Relaxed structures from a DFT study of F on O's site next to P on Si's site in ZrSiO4 (I41/amd)

They can include metastable forms and reference structures, such as a clean host or a free molecule. Learned potentials proposed many of the starting structures, and made any amorphous part.

A periodic cell (FO119PSi29Zr30), relaxed in r2SCAN:
180
Lattice="-9.9343 3.3114 -8.9818 3.3114 9.9343 8.9818 9.9343 -3.3114 -8.9818" pbc="T T T"
O -0.004 1.22 -16.046
Si -0.001 0.003 -14.974
O 1.203 3.317 -14.538
O 1.212 0.014 -13.896
Zr 3.304 0.013 -13.459
Si -0.021 3.318 -13.468
F -3.313 2.007 -13.156
O 3.3 2.1 -13.042
O -0.014 2.107 -12.386
O -0.023 4.543 -12.402
Zr -0.007 0.009 -11.977
Si 3.305 3.319 -11.973
O 2.098 6.621 -11.553
O 2.085 0.003 -11.547
O 4.523 0 -11.54
O 2.083 3.324 -10.902
O 4.523 3.31 -10.899
O -4.49 3.434 -10.917
O -2.134 3.434 -10.917
Si 3.302 -0.019 -10.47
Zr -6.624 3.327 -10.485
Zr 0 3.323 -10.483
Si 3.316 6.623 -10.481
O -0.015 1.23 -10.053
O -0.034 5.411 -10.055
O 6.62 -1.222 -10.047
O 6.622 1.219 -10.048
O -3.312 1.238 -9.403
O 3.302 1.206 -9.402
O 3.32 5.403 -9.409
O 3.318 7.843 -9.409
O -3.314 5.407 -9.214
Si -0.004 0.006 -8.984
Si 6.621 -0.001 -8.977
Zr 3.312 3.304 -8.981
Si 0 6.63 -8.98
Zr -3.312 3.285 -8.866
O -7.839 3.33 -8.564
O 1.215 3.319 -8.563
O 5.405 3.304 -8.558
O -5.407 3.3 -8.55
O -1.218 3.291 -8.55
O 1.215 0.003 -7.911
O 5.404 0.002 -7.905
O 7.839 0.002 -7.904
O -1.202 6.637 -7.89
O 1.227 6.608 -7.917
O 5.41 6.636 -7.916
Zr 3.31 -0.022 -7.492
Si -6.631 3.324 -7.482
Si 0.006 3.304 -7.481
Si 6.624 3.299 -7.487
Zr -3.316 6.631 -7.478
Zr 3.311 6.623 -7.492
O 3.307 2.086 -7.065
O 3.308 4.527 -7.07
O 3.317 8.719 -7.065
O -3.313 2.078 -7.022
O -3.312 4.509 -6.992
O 6.612 -2.105 -6.444
O 0.009 2.088 -6.409
O 6.625 2.092 -6.399
O -6.62 4.538 -6.407
O -0.006 4.521 -6.409
O 6.623 4.537 -6.43
O 0.005 8.707 -6.419
Zr 0.011 -0.002 -5.987
Zr 6.62 -0.027 -5.988
Si 3.309 3.308 -5.997
Zr -6.629 6.632 -5.985
Zr -0.004 6.609 -5.994
Zr 6.622 6.651 -6.002
Si -3.312 3.292 -5.936
O 2.107 -0.001 -5.559
O 4.546 -0.015 -5.561
O 8.698 -0.012 -5.559
O 2.09 6.632 -5.574
O 4.527 6.63 -5.572
O -4.54 6.629 -5.548
O -2.091 6.626 -5.549
O -4.537 3.291 -4.881
O -2.088 3.286 -4.881
O 2.096 3.315 -4.918
O 4.536 3.32 -4.937
O 8.712 3.323 -4.937
O -2.094 9.924 -4.928
O 2.088 9.936 -4.925
Si 3.331 0.005 -4.488
Zr 0.006 3.305 -4.48
Zr 6.623 3.4 -4.524
Si -3.315 6.623 -4.485
Si 3.306 6.637 -4.5
Zr -0.003 9.894 -4.516
O 0.008 1.216 -4.067
O 6.622 1.169 -4.09
O 0.002 5.396 -4.064
O 6.62 5.448 -4.117
O -6.627 7.848 -4.064
O 0 7.829 -4.069
O 6.617 7.861 -4.065
O -3.311 1.22 -3.415
O 3.334 1.231 -3.42
O -3.315 5.403 -3.411
O 3.29 5.422 -3.426
O 9.958 5.415 -3.423
O -3.313 7.842 -3.41
O 3.308 7.855 -3.426
Si 0.008 0.001 -2.994
Zr -3.315 3.31 -2.972
Zr 3.32 3.339 -3
Zr 9.929 3.334 -3
Si -0.002 6.614 -2.994
Si 6.62 6.633 -3.004
Zr -3.308 9.939 -3.001
O -1.218 3.311 -2.558
O 1.219 3.307 -2.567
O 5.373 3.466 -2.6
O 7.873 3.465 -2.6
O -5.397 9.94 -2.571
O -1.217 9.954 -2.588
O 1.213 9.954 -2.586
P 6.622 1.003 -2.532
O 1.23 0.01 -1.923
O -1.221 6.621 -1.923
O 1.214 6.629 -1.921
O 5.399 6.612 -1.938
O 7.842 6.611 -1.939
Si 6.622 3.129 -1.553
Si 0.003 3.314 -1.492
Zr -3.314 6.626 -1.497
Zr 3.309 6.628 -1.501
Zr 9.936 6.618 -1.505
Si -0.002 9.966 -1.51
O 3.343 2.108 -1.071
O 3.277 4.546 -1.066
O 9.965 4.536 -1.07
O -3.306 8.724 -1.074
O 3.306 8.725 -1.078
O -3.295 11.167 -1.076
O 6.621 4.444 -0.46
O 0.001 2.096 -0.419
O 0.002 4.535 -0.422
O -0.005 8.736 -0.44
O 6.617 8.69 -0.428
Zr -0.002 0.003 -0.001
Si 3.307 3.327 0.005
Zr 6.62 6.539 -0.033
Zr 0.002 6.63 -0.009
Si -3.305 9.945 -0.006
O -2.092 6.62 0.423
O 2.09 6.64 0.423
O 4.527 6.613 0.414
O 8.713 6.592 0.405
O 11.154 6.616 0.416
O 2.082 3.306 1.073
O 4.509 3.336 1.096
O -2.089 9.948 1.071
O 2.09 9.938 1.071
Zr -0.002 3.313 1.499
Si 3.313 6.627 1.492
Si 9.929 6.606 1.478
Zr 0.004 9.919 1.494
O 0.002 5.405 1.917
O 6.617 5.406 1.906
O 0.003 7.842 1.909
O 6.623 7.836 1.911
O 3.301 5.413 2.57
O 3.321 7.846 2.565
O -3.321 12.041 2.572
Si 0.005 6.624 2.986
Si 6.619 6.624 2.981
O -1.214 9.934 3.416
O 1.225 9.935 3.415
O 1.219 6.633 4.061
O 5.406 6.623 4.062
Zr 3.311 6.626 4.49
Si 0.007 9.942 4.487
O 3.32 8.716 4.917
O 6.635 8.727 5.574
O 2.103 9.939 7.062
